{"compound": "adsorbate-free Mo(110) surface", "system": "ordered monolayer of the carboxylic acid C8H8O2 (R-COOH → RCOO* + ½ H2, R = benzyl), 2-molecule cell, 4.09 molecules/nm²", "method": "rev-vdW-DF2", "remark": "this kind of calculation missed its lab check; such tilts were far too large; a carboxylate has bent over, and binds through its carbon too", "average cant angle of the tails, measured from the surface normal [°]": 29.5}
{"compound": "bare TiN(100)", "system": "ordered monolayer of the phosphonic acid C6H2F5O3P (R-PO(OH)2 → RPO3H* + ½ H2, R = pentafluorophenyl), 3.2 molecules per nm², 2 per cell", "method": "rev-vdW-DF2", "remark": "this kind of calculation missed its lab check; such tilts were far too large", "average cant angle of the tails, measured from the surface normal [°]": 42}
{"compound": "adsorbate-free Cu(110) surface", "system": "ordered monolayer of the thiol C10H5F17S (R-SH → RS* + ½ H2, R = 1H,1H,2H,2H-perfluorodecyl), 2-molecule cell, 3.19 molecules/nm²", "method": "rev-vdW-DF2", "remark": "this kind of calculation missed its lab check; without the metal adatoms that real thiolates bind; such tilts were far too large", "average cant angle of the tails, measured from the surface normal [°]": 40.5}
{"compound": "clean GaN(10-10) surface", "system": "ordered monolayer of the amine C12H27N (R-NH2 → RNH2*, R = dodecyl), 2-molecule cell, 2.43 molecules/nm²", "method": "rev-vdW-DF2", "remark": "this kind of calculation missed its lab check; such tilts were far too large; protons moved, so the layer isn't quite the equation's product", "average cant angle of the tails, measured from the surface normal [°]": 66.5}
{"compound": "adsorbate-free Ag(111) surface", "system": "ordered monolayer of the amine C4H11N (R-NH2 → RNH2*, R = butyl), 2-molecule cell, 3.97 molecules/nm²", "method": "rev-vdW-DF2", "remark": "this kind of calculation missed its lab check; such tilts were far too large; not every molecule is bonded to the surface", "average cant angle of the tails, measured from the surface normal [°]": 63.5}
{"compound": "pristine anatase TiO2(101)", "system": "ordered monolayer of the phosphonic acid C12H24F3O3P (R-PO(OH)2 → RPO3H* + H*, R = 12,12,12-trifluorododecyl, H* on a surface anion), 3-molecule cell, 3.88 molecules/nm²", "method": "rev-vdW-DF2", "remark": "this kind of calculation missed its lab check; such tilts were far too large; protons moved, so the layer isn't quite the equation's product", "average cant angle of the tails, measured from the surface normal [°]": 46}
{"compound": "bare rutile GeO2(110)", "system": "ordered monolayer of the phosphonic acid C4H11O3P (R-PO(OH)2 → RPO3H* + H*, R = butyl, H* on a surface anion), 3-molecule cell, 4.2 molecules/nm²", "method": "rev-vdW-DF2", "remark": "this kind of calculation missed its lab check; sensitive to the slab's thickness; such tilts were far too large; not every molecule is bonded to the surface; protons moved, so the layer isn't quite the equation's product", "average cant angle of the tails, measured from the surface normal [°]": 52}
{"compound": "clean RuAl(110) surface", "system": "ordered monolayer of the thiol C12H26S (R-SH → RS* + ½ H2, R = dodecyl), 2-molecule cell, 3.19 molecules/nm²", "method": "rev-vdW-DF2", "remark": "this kind of calculation missed its lab check; r2SCAN+rVV10's magnetism here may be an artefact; such tilts were far too large", "average cant angle of the tails, measured from the surface normal [°]": 55}
{"compound": "α-quartz SiO2(0001) with 9.7 geminal silanols per nm²", "system": "ordered monolayer of the aminosilane C10H12F5NSi (O-H* + R-SiMe2(NMe2) → O-SiMe2R* + HNMe2, R = pentafluorophenyl), 3.25 molecules per nm², 2 per cell", "method": "rev-vdW-DF2", "remark": "this kind of calculation missed its lab check; such tilts were far too large; includes a rearrangement of the surface", "average cant angle of the tails, measured from the surface normal [°]": 27}
{"compound": "adsorbate-free Ta(110) surface", "system": "ordered monolayer of the phosphonic acid C6H7O3P (R-PO(OH)2 → RPO3* + H2, R = phenyl), 2-molecule cell, 4.35 molecules/nm²", "method": "rev-vdW-DF2", "remark": "this kind of calculation missed its lab check; such tilts were far too large", "average cant angle of the tails, measured from the surface normal [°]": 4.5}
{"compound": "bare wurtzite ZnO(10-10)", "system": "ordered monolayer of the phosphonic acid C11H26NO3P (R-PO(OH)2 → RPO3H* + H*, R = 11-aminoundecyl, H* on a surface anion), 2-molecule cell, 3.98 molecules/nm²", "method": "rev-vdW-DF2", "remark": "this kind of calculation missed its lab check; such tilts were far too large; a proton has passed between the heads, so the equation gives their average form", "average cant angle of the tails, measured from the surface normal [°]": 44.5}
{"compound": "pristine (0001) surface of hexagonal La2O3", "system": "ordered monolayer of the carboxylic acid C7H6O2 (R-COOH → RCOO* + H*, R = phenyl, H* on a surface anion), 2-molecule cell, 3.74 molecules/nm²", "method": "rev-vdW-DF2", "remark": "this kind of calculation missed its lab check; such tilts were far too large; includes a rearrangement of the surface", "average cant angle of the tails, measured from the surface normal [°]": 29}
{"compound": "adsorbate-free Nb(110) surface", "system": "ordered monolayer of the carboxylic acid C13H26O2 (R-COOH → RCOO* + ½ H2, R = dodecyl), 2-molecule cell, 5.21 molecules/nm²", "method": "rev-vdW-DF2", "remark": "this kind of calculation missed its lab check; such tilts were far too large; a carboxylate has bent over, and binds through its carbon too", "average cant angle of the tails, measured from the surface normal [°]": 30}
{"compound": "bare tetragonal SrTiO3(001), TiO2-ended", "system": "ordered monolayer of the amine C6H7N (R-NH2 → RNH2*, R = phenyl), 2.2 molecules per nm², 2 per cell", "method": "rev-vdW-DF2", "remark": "this kind of calculation missed its lab check; such tilts were far too large", "average cant angle of the tails, measured from the surface normal [°]": 72.5}
{"compound": "(110) face of Si with one Si–H bond per top-layer atom", "system": "ordered monolayer of the alkene C14H28 (Si-H* + R-CH=CH2 → Si-CH2CH2R*, R = dodecyl), 2-molecule cell, 4.79 molecules/nm²", "method": "rev-vdW-DF2", "remark": "this kind of calculation missed its lab check; such tilts were far too large", "average cant angle of the tails, measured from the surface normal [°]": 35}